DFT results

Ta5Nb4Au [P4/mmm] was studied in r2SCAN, where its Drude plasma frequency equals 5.62 eV, its r.m.s. Fermi speed equals 4.70 ×10⁵ m/s, its product of electrical resistivity ρ and carrier mean free path λ equals 7.75 ×10⁻¹⁶ Ω m², its ħω_p,min equals 4.28 eV, its maximum plasma frequency equals 6.18 eV and its resistivity × MFP along the best axis equals 6.37 ×10⁻¹⁶ Ω m². Within r2SCAN, PmGdV2O8 [I-4m2] (remark: 4f levels left out) is found to have a calculated smallest direct band-gap energy E_g,dir of 3.34 eV. Within r2SCAN, MnNi2Rh [P4/mmm] is found to have an abs. cross section per particle volume (small sphere in water, 400–700 nm) of 11 μm²/μm³ and an abs. cross section per particle volume (small sphere in water, 700–1350 nm) of 4.1 μm²/μm³. Within r2SCAN, LiSrGa [I4/mmm] is found to have a CIELAB lightness L* of 78, an a* value of 0.00, a CIELAB b* (+ yellow, − blue) of -1 and a C*_ab of 1. Na4In3GaS8 [R-3m] was studied in r2SCAN, where its electron occupation of the 5s subshell per indium atom equals 0.9, its barycentre of the filled part of the In 5s band referenced to the valence band edge E_v equals -5.57 eV, its electron occupation of the 5p subshell per indium atom equals 1.6, its electron occupation of the 4s subshell per gallium atom equals 1.0, its barycentre of the filled part of the Ga 4s band referenced to the valence band edge E_v equals -6.19 eV and its electron occupation of the 4p subshell per gallium atom equals 1.7. Co4NiRh2Pt2 [C2/m] was studied in r2SCAN, where its V_zz(Ni) equals 1.53 ×10²¹ V/m², its nickel electric field gradient (EFG) asymmetry parameter equals 0.36, its absolute value of the nuclear quadrupole coupling constant of nickel equals 6.00 MHz, its frequency of the uppermost Ni NQR line equals 3.06 MHz, its V_zz(Rh) equals -1.52 ×10²¹ V/m² and its rhodium electric field gradient (EFG) asymmetry parameter equals 0.47. Within r2SCAN+rVV10, CsOsCl6 [R-3m] is found to have a closest Os–Cl contact distance of 2.31 Å and a closest Cs–Cl contact distance of 3.54 Å. RbNa3SnO4 [I41/a] was studied in r2SCAN, where its calculated VBM–CBM gap equals 2.95 eV. BaSn2Bi [Cmcm] was studied in r2SCAN+rVV10, where its free-carrier plasma energy without interband screening equals 3.48 eV, its lowest principal unscreened plasma frequency equals 2.43 eV, its lowest bulk plasmon energy equals 11.08 eV, its solar absorptance α_s (opaque) equals 44 %, its visible light transmission (VLT) through a 10 nm film equals 21 % and its hyperbolic bandwidth equals 0.00 eV. Within r2SCAN, Rh3PdSn2 [Pmc21] is found to have an abs. cross section per particle volume (small sphere in water, 400–700 nm) of 18 μm²/μm³ and an abs. cross section per particle volume (small sphere in water, 700–1350 nm) of 4.2 μm²/μm³. Ba2Ga3Al4Sn [P-4m2] was studied in r2SCAN, where its worst-axis ρ_0λ equals 105 ×10⁻¹⁶ Ω m². Within r2SCAN, La2NiTiS5 [Cmc21] is found to have a K_0 of 82 GPa.